Task: estimate the PBEsol result for YBaSb (P4/nmm) (remark: doubtful).
Answer: resistivity at 300 K 264.3 μΩ cm